{"formula": "isolated neutral B–Os diatomic system", "case": "lowest-energy state found, with respect to the isolated atoms", "xc": "scalar-relativistic LDA", "remark": "not checked against measurements; lacks spin-orbit coupling, which matters here", "interaction potential at an internuclear distance of 0.7 Å [eV]": 185.4, "interaction potential at an internuclear distance of 0.8 Å [eV]": 106.9, "interaction potential at an internuclear distance of 0.9 Å [eV]": 61.70, "interaction potential at an internuclear distance of 1 Å [eV]": 35.19, "interaction potential at an internuclear distance of 1.1 Å [eV]": 18.14, "interaction potential at an internuclear distance of 1.2 Å [eV]": 7.761}
{"formula": "an isolated pair of neutral He and Sr atoms", "case": "lowest electronic state found, relative to the separate atoms", "xc": "scalar-relativistic r²SCAN", "remark": "not checked against measurements", "interaction potential at an internuclear distance of 3.5 Å [eV]": 0.094, "interaction potential at an internuclear distance of 3.75 Å [eV]": 0.063}
{"formula": "an isolated pair of neutral Ga and Re atoms", "case": "lowest electronic state found, relative to the separate atoms", "xc": "scalar-relativistic PBE0", "remark": "not checked against measurements; lacks spin-orbit coupling, which matters here", "interaction potential at an internuclear distance of 1 Å [eV]": 171.7, "interaction potential at an internuclear distance of 1.1 Å [eV]": 108.4, "interaction potential at an internuclear distance of 1.2 Å [eV]": 69.56, "interaction potential at an internuclear distance of 1.3 Å [eV]": 44.88, "interaction potential at an internuclear distance of 1.4 Å [eV]": 29.06, "interaction potential at an internuclear distance of 1.5 Å [eV]": 18.13}
{"formula": "isolated neutral La–Bi diatomic system", "case": "lowest-energy state found, with respect to the isolated atoms", "xc": "scalar-relativistic CCSD(T)", "remark": "not checked against measurements", "interaction potential at an internuclear distance of 0.45 Å [eV]": 6871.2, "interaction potential at an internuclear distance of 0.5 Å [eV]": 5000.1, "interaction potential at an internuclear distance of 0.6 Å [eV]": 2754.8, "interaction potential at an internuclear distance of 0.7 Å [eV]": 1603.5, "interaction potential at an internuclear distance of 0.8 Å [eV]": 986.8, "interaction potential at an internuclear distance of 0.9 Å [eV]": 622.6}
{"formula": "an isolated pair of neutral Rb and Ag atoms", "case": "lowest electronic state found, relative to the separate atoms", "xc": "scalar-relativistic CCSD(T)", "remark": "not checked against measurements", "interaction potential at an internuclear distance of 1 Å [eV]": 199.8, "interaction potential at an internuclear distance of 1.1 Å [eV]": 126.5, "interaction potential at an internuclear distance of 1.2 Å [eV]": 81.86, "interaction potential at an internuclear distance of 1.3 Å [eV]": 53.78, "interaction potential at an internuclear distance of 1.4 Å [eV]": 35.59, "interaction potential at an internuclear distance of 1.5 Å [eV]": 23.59}
{"formula": "isolated neutral Na–Cu diatomic system", "case": "lowest-energy state found, with respect to the isolated atoms", "xc": "scalar-relativistic r²SCAN", "remark": "not checked against measurements", "interaction potential at an internuclear distance of 0.45 Å [eV]": 853.9, "interaction potential at an internuclear distance of 0.5 Å [eV]": 625.3, "interaction potential at an internuclear distance of 0.6 Å [eV]": 357.2, "interaction potential at an internuclear distance of 0.7 Å [eV]": 216.9, "interaction potential at an internuclear distance of 0.8 Å [eV]": 134.2, "interaction potential at an internuclear distance of 0.9 Å [eV]": 81.33}
{"formula": "an isolated pair of neutral H and Hg atoms", "case": "lowest electronic state found, relative to the separate atoms", "xc": "scalar-relativistic MP2", "remark": "not checked against measurements", "interaction potential at an internuclear distance of 0.3 Å [eV]": 537.8, "interaction potential at an internuclear distance of 0.35 Å [eV]": 372.2, "interaction potential at an internuclear distance of 0.4 Å [eV]": 264.1, "interaction potential at an internuclear distance of 0.45 Å [eV]": 190.7, "interaction potential at an internuclear distance of 0.5 Å [eV]": 139.7, "interaction potential at an internuclear distance of 0.6 Å [eV]": 77.78}
{"formula": "isolated neutral N–Ar diatomic system", "case": "lowest-energy state found, with respect to the isolated atoms", "xc": "scalar-relativistic LDA", "remark": "not checked against measurements", "interaction potential at an internuclear distance of 0.1 Å [eV]": 9415.7, "interaction potential at an internuclear distance of 0.125 Å [eV]": 6618.3, "interaction potential at an internuclear distance of 0.15 Å [eV]": 4896.9, "interaction potential at an internuclear distance of 0.2 Å [eV]": 2929.7, "interaction potential at an internuclear distance of 0.25 Å [eV]": 1863.3, "interaction potential at an internuclear distance of 0.3 Å [eV]": 1236.4}
{"formula": "isolated neutral N–Cr diatomic system", "case": "lowest-energy state found, with respect to the isolated atoms", "xc": "scalar-relativistic Hartree-Fock", "remark": "not checked against measurements", "interaction potential at an internuclear distance of 0.8 Å [eV]": 61.79, "interaction potential at an internuclear distance of 0.9 Å [eV]": 34.83, "interaction potential at an internuclear distance of 1 Å [eV]": 20.10, "interaction potential at an internuclear distance of 1.1 Å [eV]": 11.79, "interaction potential at an internuclear distance of 1.2 Å [eV]": 7.101, "interaction potential at an internuclear distance of 1.3 Å [eV]": 4.530}
{"formula": "an isolated pair of neutral Ge and Hf atoms", "case": "lowest electronic state found, relative to the separate atoms", "xc": "scalar-relativistic LDA", "remark": "not checked against measurements; lacks spin-orbit coupling, which matters here", "interaction potential at an internuclear distance of 1 Å [eV]": 171.6, "interaction potential at an internuclear distance of 1.1 Å [eV]": 107.9, "interaction potential at an internuclear distance of 1.2 Å [eV]": 67.87, "interaction potential at an internuclear distance of 1.3 Å [eV]": 42.60, "interaction potential at an internuclear distance of 1.4 Å [eV]": 26.33, "interaction potential at an internuclear distance of 1.5 Å [eV]": 15.78}
{"formula": "isolated neutral Zr–In diatomic system", "case": "lowest-energy state found, with respect to the isolated atoms", "xc": "scalar-relativistic r²SCAN", "remark": "not checked against measurements", "interaction potential at an internuclear distance of 0.7 Å [eV]": 974.6, "interaction potential at an internuclear distance of 0.8 Å [eV]": 579.0, "interaction potential at an internuclear distance of 0.9 Å [eV]": 353.7, "interaction potential at an internuclear distance of 1 Å [eV]": 224.8}
{"formula": "an isolated pair of neutral Ga and I atoms", "case": "lowest electronic state found, relative to the separate atoms", "xc": "scalar-relativistic ωB97M-V", "remark": "not checked against measurements", "interaction potential at an internuclear distance of 2.2 Å [eV]": -2.746}
{"formula": "isolated neutral Y–Cs diatomic system", "case": "lowest-energy state found, with respect to the isolated atoms", "xc": "scalar-relativistic PBE0", "remark": "not checked against measurements", "interaction potential at an internuclear distance of 0.8 Å [eV]": 631.7, "interaction potential at an internuclear distance of 0.9 Å [eV]": 409.3, "interaction potential at an internuclear distance of 1 Å [eV]": 277.1, "interaction potential at an internuclear distance of 1.1 Å [eV]": 191.9, "interaction potential at an internuclear distance of 1.2 Å [eV]": 134.3, "interaction potential at an internuclear distance of 1.3 Å [eV]": 95.42}
{"formula": "isolated neutral Na–Mn diatomic system", "case": "lowest-energy state found, with respect to the isolated atoms", "xc": "scalar-relativistic PBE0", "remark": "not checked against measurements", "interaction potential at an internuclear distance of 2.8 Å [eV]": -0.117}
{"formula": "isolated neutral Ga–Cs diatomic system", "case": "lowest-energy state found, with respect to the isolated atoms", "xc": "scalar-relativistic CCSD(T)", "remark": "not checked against measurements", "interaction potential at an internuclear distance of 1 Å [eV]": 193.1, "interaction potential at an internuclear distance of 1.1 Å [eV]": 127.2, "interaction potential at an internuclear distance of 1.2 Å [eV]": 86.37, "interaction potential at an internuclear distance of 1.3 Å [eV]": 59.77, "interaction potential at an internuclear distance of 1.4 Å [eV]": 41.81, "interaction potential at an internuclear distance of 1.5 Å [eV]": 29.43}
{"formula": "isolated neutral Ca–Pt diatomic system", "case": "lowest-energy state found, with respect to the isolated atoms", "xc": "scalar-relativistic r²SCAN", "remark": "not checked against measurements", "interaction potential at an internuclear distance of 0.7 Å [eV]": 673.4, "interaction potential at an internuclear distance of 0.8 Å [eV]": 393.0, "interaction potential at an internuclear distance of 0.9 Å [eV]": 234.8}
{"formula": "isolated neutral Li–Co diatomic system", "case": "lowest-energy state found, with respect to the isolated atoms", "xc": "scalar-relativistic Hartree-Fock", "remark": "not checked against measurements", "interaction potential at an internuclear distance of 0.07 Å [eV]": 10052.8, "interaction potential at an internuclear distance of 0.1 Å [eV]": 5909.3, "interaction potential at an internuclear distance of 0.125 Å [eV]": 4144.2, "interaction potential at an internuclear distance of 0.15 Å [eV]": 3046.7, "interaction potential at an internuclear distance of 0.2 Å [eV]": 1776.5, "interaction potential at an internuclear distance of 0.25 Å [eV]": 1098.2}
{"formula": "an isolated pair of neutral In and Os atoms", "case": "lowest electronic state found, relative to the separate atoms", "xc": "scalar-relativistic ωB97M-V", "remark": "not checked against measurements; lacks spin-orbit coupling, which matters here", "interaction potential at an internuclear distance of 1.8 Å [eV]": 8.373, "interaction potential at an internuclear distance of 2 Å [eV]": 2.081, "interaction potential at an internuclear distance of 2.2 Å [eV]": -0.515, "interaction potential at an internuclear distance of 2.4 Å [eV]": -1.608}
{"formula": "isolated neutral Ar–Te diatomic system", "case": "lowest-energy state found, with respect to the isolated atoms", "xc": "scalar-relativistic LDA", "remark": "not checked against measurements", "interaction potential at an internuclear distance of 0.25 Å [eV]": 9690.4, "interaction potential at an internuclear distance of 0.3 Å [eV]": 6428.2, "interaction potential at an internuclear distance of 0.35 Å [eV]": 4337.8, "interaction potential at an internuclear distance of 0.4 Å [eV]": 3046.1, "interaction potential at an internuclear distance of 0.45 Å [eV]": 2214.9, "interaction potential at an internuclear distance of 0.5 Å [eV]": 1661.4}
{"formula": "an isolated pair of neutral Li and Ir atoms", "case": "lowest electronic state found, relative to the separate atoms", "xc": "scalar-relativistic LDA", "remark": "not checked against measurements", "interaction potential at an internuclear distance of 0.4 Å [eV]": 713.4, "interaction potential at an internuclear distance of 0.45 Å [eV]": 508.9, "interaction potential at an internuclear distance of 0.5 Å [eV]": 369.6, "interaction potential at an internuclear distance of 0.6 Å [eV]": 204.3}
{"formula": "isolated neutral Fe–Sb diatomic system", "case": "lowest-energy state found, with respect to the isolated atoms", "xc": "scalar-relativistic PBE0", "remark": "not checked against measurements", "interaction potential at an internuclear distance of 0.3 Å [eV]": 8346.7, "interaction potential at an internuclear distance of 0.35 Å [eV]": 5634.4, "interaction potential at an internuclear distance of 0.4 Å [eV]": 3938.4, "interaction potential at an internuclear distance of 0.45 Å [eV]": 2845.8, "interaction potential at an internuclear distance of 0.5 Å [eV]": 2061.1, "interaction potential at an internuclear distance of 0.6 Å [eV]": 1097.8}
{"formula": "isolated neutral Xe–W diatomic system", "case": "lowest-energy state found, with respect to the isolated atoms", "xc": "scalar-relativistic MP2", "remark": "not checked against measurements; lacks spin-orbit coupling, which matters here; less sure, as one determinant describes the pair poorly", "interaction potential at an internuclear distance of 2.2 Å [eV]": 2.981}
{"formula": "isolated neutral P–V diatomic system", "case": "lowest-energy state found, with respect to the isolated atoms", "xc": "scalar-relativistic CCSD(T)", "remark": "not checked against measurements; less sure, as one determinant describes the pair poorly", "interaction potential at an internuclear distance of 1.1 Å [eV]": 41.05}
{"formula": "isolated neutral H–O diatomic system", "case": "lowest-energy state found, with respect to the isolated atoms", "xc": "scalar-relativistic CCSD(T)", "remark": "not checked against measurements", "interaction potential at an internuclear distance of 0.05 Å [eV]": 1738.3, "interaction potential at an internuclear distance of 0.07 Å [eV]": 1126.1, "interaction potential at an internuclear distance of 0.1 Å [eV]": 691.0, "interaction potential at an internuclear distance of 0.125 Å [eV]": 499.2, "interaction potential at an internuclear distance of 0.15 Å [eV]": 376.5, "interaction potential at an internuclear distance of 0.2 Å [eV]": 229.9}
{"formula": "isolated neutral Cr–Mn diatomic system", "case": "lowest-energy state found, with respect to the isolated atoms", "xc": "scalar-relativistic ωB97M-V", "remark": "not checked against measurements", "interaction potential at an internuclear distance of 0.2 Å [eV]": 11085.2, "interaction potential at an internuclear distance of 0.25 Å [eV]": 6754.8, "interaction potential at an internuclear distance of 0.3 Å [eV]": 4318.5, "interaction potential at an internuclear distance of 0.35 Å [eV]": 2903.9, "interaction potential at an internuclear distance of 0.4 Å [eV]": 2048.1, "interaction potential at an internuclear distance of 0.45 Å [eV]": 1493.2}
{"formula": "an isolated pair of neutral F atoms", "case": "lowest electronic state found, relative to the separate atoms", "xc": "scalar-relativistic ωB97M-V", "remark": "not checked against measurements", "interaction potential at an internuclear distance of 0.7 Å [eV]": 56.51, "interaction potential at an internuclear distance of 0.8 Å [eV]": 28.57, "interaction potential at an internuclear distance of 0.9 Å [eV]": 13.62, "interaction potential at an internuclear distance of 1 Å [eV]": 5.630, "interaction potential at an internuclear distance of 1.1 Å [eV]": 1.441, "interaction potential at an internuclear distance of 1.2 Å [eV]": -0.620}
{"formula": "isolated neutral Sc–Ba diatomic system", "case": "lowest-energy state found, with respect to the isolated atoms", "xc": "scalar-relativistic PBE0", "remark": "not checked against measurements", "interaction potential at an internuclear distance of 1.2 Å [eV]": 83.30, "interaction potential at an internuclear distance of 1.3 Å [eV]": 57.47, "interaction potential at an internuclear distance of 1.4 Å [eV]": 40.22, "interaction potential at an internuclear distance of 1.5 Å [eV]": 27.95, "interaction potential at an internuclear distance of 1.6 Å [eV]": 19.28, "interaction potential at an internuclear distance of 1.8 Å [eV]": 8.951}
{"formula": "isolated neutral Se–Lu diatomic system", "case": "lowest-energy state found, with respect to the isolated atoms", "xc": "scalar-relativistic r²SCAN", "remark": "not checked against measurements", "interaction potential at an internuclear distance of 0.35 Å [eV]": 8345.5, "interaction potential at an internuclear distance of 0.4 Å [eV]": 5648.9, "interaction potential at an internuclear distance of 0.45 Å [eV]": 3964.0, "interaction potential at an internuclear distance of 0.5 Å [eV]": 2852.9, "interaction potential at an internuclear distance of 0.6 Å [eV]": 1517.3, "interaction potential at an internuclear distance of 0.7 Å [eV]": 834.6}
{"formula": "isolated neutral Li–Y diatomic system", "case": "lowest-energy state found, with respect to the isolated atoms", "xc": "scalar-relativistic ωB97M-V", "remark": "not checked against measurements", "interaction potential at an internuclear distance of 2.4 Å [eV]": 0.086}
{"formula": "an isolated pair of neutral Ga and Rh atoms", "case": "lowest electronic state found, relative to the separate atoms", "xc": "scalar-relativistic Hartree-Fock", "remark": "not checked against measurements", "interaction potential at an internuclear distance of 0.3 Å [eV]": 8760.8, "interaction potential at an internuclear distance of 0.35 Å [eV]": 5870.1, "interaction potential at an internuclear distance of 0.4 Å [eV]": 4074.2, "interaction potential at an internuclear distance of 0.45 Å [eV]": 2941.7, "interaction potential at an internuclear distance of 0.5 Å [eV]": 2128.8, "interaction potential at an internuclear distance of 0.6 Å [eV]": 1111.5}
{"formula": "isolated neutral Zn–Xe diatomic system", "case": "lowest-energy state found, with respect to the isolated atoms", "xc": "scalar-relativistic r²SCAN", "remark": "not checked against measurements", "interaction potential at an internuclear distance of 0.7 Å [eV]": 767.8, "interaction potential at an internuclear distance of 0.8 Å [eV]": 466.0, "interaction potential at an internuclear distance of 0.9 Å [eV]": 284.5, "interaction potential at an internuclear distance of 1 Å [eV]": 177.2, "interaction potential at an internuclear distance of 1.1 Å [eV]": 113.8, "interaction potential at an internuclear distance of 1.2 Å [eV]": 75.27}
{"formula": "isolated neutral He–Rh diatomic system", "case": "lowest-energy state found, with respect to the isolated atoms", "xc": "scalar-relativistic CCSD(T)", "remark": "not checked against measurements", "interaction potential at an internuclear distance of 1.4 Å [eV]": 1.628, "interaction potential at an internuclear distance of 1.5 Å [eV]": 0.939, "interaction potential at an internuclear distance of 1.6 Å [eV]": 0.575, "interaction potential at an internuclear distance of 1.8 Å [eV]": 0.535, "interaction potential at an internuclear distance of 2 Å [eV]": 0.361, "interaction potential at an internuclear distance of 2.2 Å [eV]": 0.231}